compound	case	functional	separation between the ruthenium atom and each of its 3 nearest nitrogen atoms [Å]	Ru–N stretching force constant for the 3 nearest N neighbors [eV/Å²]	4th shortest Ru–N interatomic distance [Å]	spring constant along the line from ruthenium to the 4th closest nitrogen atom [eV/Å²]
aluminium nitride	Ru on the Al site, defect charge of +1	r²SCAN	1.95	12.7	2.05	8.1